DFT results

At the PET-OMat-S (machine-learned potential) level, MnNi2 (I4/mmm) shows a G_VRH of 61.43 GPa, a Young's modulus (Voigt–Reuss–Hill average) of 159.5 GPa, a c11 of 212.6 GPa, a c12 of 50.64 GPa, a c13 of 120.8 GPa and a c33 of 189.8 GPa. At the MACE-MPA-0 (machine-learned potential) level, ordered Ta0.25Nb0.75N (C2/m) shows a G_VRH of 79.63 GPa and a Young's modulus (Voigt–Reuss–Hill average) of 217.8 GPa. According to PET-MAD-S 1.6 (machine-learned potential), Mg3ZnSeTe3 (R3m) has a G_VRH of 15.01 GPa, a Young's modulus (Voigt–Reuss–Hill average) of 40.05 GPa, a c11 of 66.02 GPa, a c12 of 29.32 GPa, a c13 of 25.17 GPa and a c33 of 72.02 GPa. At the PBEsol level, ordered Cs0.5Na0.5H (R-3m) shows a G_VRH of 7.41 GPa, a Young's modulus (Voigt–Reuss–Hill average) of 19.02 GPa, a c11 of 21.18 GPa, a c12 of 13.27 GPa and a c13 of 7.03 GPa. According to PBEsol, Y2AlN3 (P63mc) (on the lattice of In2AlN3) has a G_VRH of 14.37 GPa, a Young's modulus (Voigt–Reuss–Hill average) of 42.06 GPa, a c11 of 226.3 GPa, a c12 of 163.7 GPa and a c13 of 173.1 GPa. According to GFN1-xTB (tight binding), Sn4Ge7Si (P3m1) has a G_VRH of 16.00 GPa, a Young's modulus (Voigt–Reuss–Hill average) of 44.39 GPa, a c11 of 78.75 GPa, a c12 of 56.99 GPa, a c13 of 51.49 GPa and a c33 of 117.7 GPa. According to MACE-MPA-0 (machine-learned potential), Au2In (I4/mmm) has a G_VRH of 16.01 GPa, a Young's modulus (Voigt–Reuss–Hill average) of 45.38 GPa, a c11 of 92.92 GPa, a c12 of 76.20 GPa, a c13 of 85.60 GPa and a c33 of 207.9 GPa. At the SevenNet-l3i5 (machine-learned potential) level, ordered Ga0.5In1.5O3 (R-3) shows a G_VRH of 57.60 GPa, a Young's modulus (Voigt–Reuss–Hill average) of 149.3 GPa, a c11 of 254.4 GPa, a c12 of 115.1 GPa, a c13 of 64.54 GPa and a c33 of 154.2 GPa. According to LDA, Bi2SbTe3 (P3m1) has a G_VRH of 25.92 GPa, a Young's modulus (Voigt–Reuss–Hill average) of 64.89 GPa, a c11 of 83.57 GPa, a c12 of 23.71 GPa, a c13 of 31.20 GPa and a c33 of 56.51 GPa. At the PET-OMat-S+D3(BJ) (machine-learned potential) level, rhombohedral gallium trifluoride shows a G_VRH of 42.80 GPa, a Young's modulus (Voigt–Reuss–Hill average) of 96.12 GPa, a c11 of 88.30 GPa, a c12 of -14.24 GPa, a c13 of 38.81 GPa and a c33 of 128.3 GPa. At the PET-OMat-S (machine-learned potential) level, ZnNiSb2 (P-3m1) shows a G_VRH of 28.75 GPa, a Young's modulus (Voigt–Reuss–Hill average) of 76.12 GPa, a c11 of 112.6 GPa, a c12 of 54.56 GPa, a c13 of 50.91 GPa and a c33 of 110.5 GPa. According to MACE-MPA-0 (machine-learned potential), V5NbC3N3 (P3m1) has a G_VRH of 103.8 GPa, a Young's modulus (Voigt–Reuss–Hill average) of 279.7 GPa, a c11 of 442.8 GPa, a c12 of 229.3 GPa, a c13 of 228.9 GPa and a c33 of 486.9 GPa.